## BiOPt (P4/nmm)
r2SCAN+rVV10 results
E_form: -0.54 eV atom⁻¹

## GaInO3 (Pnma)
the study of doping limits (r2SCAN, against HSE06's band edges) results
p-type pinning level E_pin − E_VBM: 1.02 eV
upper limit of the Fermi level under n-type doping, measured down from the CBM: -1.79 eV